At the DD-PBE0 level, rhombohedral cesium hexafluorobromate(V) (R-3m) shows a calculated band gap of 7.68 eV. Experiment gives Sb (amorphous) a band gap of 0.1 eV. According to DFT-HSE06, tetragonal elemental antimony (P4/mmm) has a calculated band gap of 0.00 eV. According to DFT-HSE06, MgCd6Te7 (R3m) (on the lattice of MgZn6Te7) has a calculated band gap of 2.29 eV. According to PBE0, monoclinic C3H9BrSn (P2_1/m) has a calculated band gap of 6.42 eV. According to r²SCANh, trigonal WInO4 (P-3m1) (-1% isotropic strain within the (10-10) plane) has a calculated band gap of 4.97 eV. According to MGGAC, RbKHgTe (F-43m) has a calculated band gap of 2.57 eV. According to DFT-HSE06, monoclinic MgIn2Se2S2 (C2) has a calculated band gap of 2.35 eV. At the HSE06+D3(BJ) level, C3H5AuClN (P21/m) (at 0.5 GPa) shows a calculated band gap of 4.54 eV. At the DFT-r2SCAN level, orthorhombic TaWAs2 (Imm2) shows a calculated band gap of 0.00 eV. In the lab, B2O3 (amorphous) shows an optical gap of 7.2 eV (UV absorption edge). At the MVS level, β-diboron trioxide (Cmc2_1) shows a calculated band gap of 9.73 eV. According to DFT-HSE06, ScInGa2O6 (Imm2) has a calculated band gap of 4.08 eV. According to HSE06+D3, monoclinic C4H9N5 (C2/c) (-1% isotropic strain within the (001) plane) has a calculated band gap of 6.98 eV.